DFT results

TlHgCl (space group P4/nmm), (100) face, 10.9 Å thick by hybrid DFT (HSE06) → ionization potential 5.0 eV
Ru$_{4}$WTa$_{5}$ (space group P4/mmm), (110) face, 4.5 Å thick by DFT-PBEsol → work function Φ 4.5 eV
Sn$_{3}$GeSi$_{10}$ (space group Cm) by hybrid DFT (HSE06) (remark: doubtful: the average over energy may be far from the value at the Fermi level itself, and can even change the other way) → DOS within ~0.4 eV of E$_{F}$ 0.049 states/eV per atom
Bi8Se3 (space group C2/m), P substituting for Se (6-fold site), 1 in 9 by HSE06+D3(BJ) (remark: doubtful: it includes the strain energy of another functional's geometry) → ΔE$_{sub}$ 1.0 eV
InSiTe$_{3}$ (space group P$\bar{3}$1m), Co at the Te position, 1/18 substitution by r2SCAN+rVV10 → unit-cell edge length c 7.227 Å, ⟨d$_{NN}$⟩ at the dopant site 2.444 Å, relative change in mean atomic volume -2.381 %
ordered Cs$_{2}$Te$_{0.5}$Se$_{2.5}$ (space group Cm) by DFT-PBEsol → electron band mass 0.52 m_e
ordered MgIn$_{4.5}$Ga$_{0.5}$ (space group P4/mmm), Cd at the Mg position, 1/4 substitution by hybrid DFT (HSE06) → DOS within ~0.4 eV of E$_{F}$ 0.379 states/eV per atom
Sc5RhAg4 (space group P4/mmm), Hf substituting for Sc (next to 8 Ag), 1 in 20 by DFT-PBEsol → DOS within ~0.4 eV of E$_{F}$ 0.904 states/eV per atom
post-perovskite magnesium metagermanate (space group Cmcm), Mo at the Mg position, 1/6 substitution by TASK → net μ$_{spin}$ per cell 2.042 μB, maximum site-projected spin moment 1.882 μB
ordered Mg$_{0.5}$Hg$_{0.5}$S (space group Cm) by DFT-PBEsol (remark: without LO-TO splitting) → highest-frequency Γ mode without LO–TO splitting 346 1/cm
Ru$_{2}$MoHf$_{3}$ (space group P4/mmm), (110) face, 6.8 Å thick by DFT-PBEsol → work function Φ 4.5 eV
Pb2Mg2As2O8ClF (space group C2) by DFT-PBEsol (remark: doubtful: the cell and its end members may not have kept one structure) → enthalpy of mixing ΔH$_{mix}$ from the C2/c end members PbMgAsO$_{4}$F and PbMgAsO$_{4}$Cl 9.813 meV/atom
ordered Mg$_{0.125}$Cd$_{0.125}$Hg$_{0.75}$S (space group P$\bar{4}$2m), neutral S antisite on the Hg site (site 2 of 3), 32-atom supercell, referenced to the pure elements by PET-OMat-S+D3(BJ) (machine-learned potential) → defect formation enthalpy ΔH$_{f}$ 1.8 eV
PtHf$_{6}$Ge$_{2}$ (space group P31m), Au at the Pt position, 1/6 substitution by hybrid DFT (HSE06) (remark: doubtful: it includes the strain energy of another functional's geometry) → ΔE$_{sub}$ 1.6 eV
VCsS$_{2}$O$_{8}$ (space group P$\bar{3}$) by PBE0-1/3 (remark: doubtful) → calculated largest gap near E$_{F}$ 5.325 eV
Ni$_{6}$Pt$_{5}$V (space group Immm), (001) face, 11.3 Å thick by PET-OMat-S (machine-learned potential) → surface formation energy 1.9 J/m2
FeCaO$_{2}$Cl (space group C2/m), (100) face, 9.4 Å thick by hybrid DFT (HSE06) (remark: not the ground state) → calculated E$_{gap}$ 2.1 eV
PtCuSb (space group F$\bar{4}$3m), neutral Pt vacancy, 24-atom supercell, referenced to the pure elements by optB86b-vdW (remark: doubtful: it includes the strain energy of another functional's geometry) → defect formation enthalpy ΔH$_{f}$ 0.9 eV
HgZn4Te5 (space group Cm), Al substituting for Zn (site 2 of 4), 1 in 12 by SevenNet-0 (machine-learned potential) → ΔE$_{sub}$ 0.0 eV
ordered Sc$_{0.4}$In$_{0.2}$Ga$_{0.4}$N (space group R$\bar{3}$m), neutral Sc vacancy, simulation box of 40 atoms by DFT (r2SCAN) → net μ$_{spin}$ per cell 2.993 μB, maximum site-projected spin moment 0.234 μB
RhTiSi (space group Pnma) by hybrid DFT (HSE06) → θ$_{D}$^el 533.0 K
Mg$_{2}$Ba$_{4}$AsO$_{5}$ (space group C2), short dopant–dopant distance by DFT (r2SCAN) → cell parameter a 5.924 Å, b-axis lattice constant 11.44 Å, unit-cell edge length c 14.23 Å, minimum As–As separation 2.990 Å
strontium orthostannate (space group P4$_{2}$/ncm), As at the O position (site 3 of 3), 1/16 substitution by DFT (r2SCAN) → cell parameter a 5.837 Å, unit-cell edge length c 12.88 Å, ⟨d$_{NN}$⟩ at the dopant site 2.543 Å, relative change in mean atomic volume 5.327 %
CoTiSi (space group P2$_{1}$/m), (010) face, 7.3 Å thick by DFT-PBEsol → surface formation energy 2.8 J/m2
Nb$_{3}$Ti$_{3}$Zr, (001)-oriented film, ~15 Å thick, indexed on the ordered crystal's axes, outermost Zr replaced by Sc by OFR2 → DOS within ~0.2 eV of E$_{F}$ 1.437 states/eV per atom
Ca$_{4}$SrBaO$_{6}$ (space group C2/m) by DFT (r2SCAN) → formation energy per atom -3.1 eV atom⁻¹
MnSnF6 (space group P-1) by DFT (r2SCAN) → maximum site-projected spin moment 4.427 μB
In5Ga3Te3Se5 (space group P1), neutral Se vacancy (site 2 of 5), 32-atom cell, from the pure elements by DFT (LDA) (remark: doubtful: it includes the strain energy of another functional's geometry) → defect formation enthalpy ΔH$_{f}$ 2.6 eV
Hf2CuGe (space group P21/m), (001) surface, 14.0 Å film by DFT-PBEsol → calculated E$_{gap}$ 0.0 eV
Al$_{5}$CoNb (space group P4/mmm), Fe at the Co position, 1/4 substitution by MS-B86bl → ΔE$_{sub}$ 0.5 eV
Ti4BiN2S (space group P-6m2) by LAK → DOS within ~0.4 eV of E$_{F}$ 0.491 states/eV per atom
PdFeOTe (space group P4/nmm), (100) surface, 5.8 Å film by rMS-RPBEl (remark: doubtful: it includes the strain energy of another functional's geometry) → surface formation energy 0.5 J/m2